Computed values

single Mo atom adsorbed at the B step edge (triangular microfacet) of Ru(0001)
functional: transition-state theory on r²SCAN+rVV10 with PBEsol's prefactor
remark: this method missed its lab check on barriers; the slab's magnetism may be an artefact
per-path rate constant for interlayer hopping down the step at 25 °C: 0.0023 s⁻¹
per-path rate constant for interlayer hopping down the step at 100 °C: 2.5 s⁻¹
per-path rate constant for interlayer hopping down the step at 250 °C: 7100 s⁻¹
per-path rate constant for interlayer hopping down the step at 400 °C: 590000 s⁻¹

a single Mn adatom at a B step (with a triangular microfacet) of Cu(111)
functional: transition-state theory on RPBE with r²SCAN+rVV10's prefactor
remark: the same calculation in r2SCAN+rVV10 missed its lab check on barriers
per-path rate constant for interlayer hopping down the step at 25 °C: 37000 s⁻¹
per-path rate constant for interlayer hopping down the step at 100 °C: 1.3e+06 s⁻¹
per-path rate constant for interlayer hopping down the step at 250 °C: 7.7e+07 s⁻¹
per-path rate constant for interlayer hopping down the step at 400 °C: 7.3e+08 s⁻¹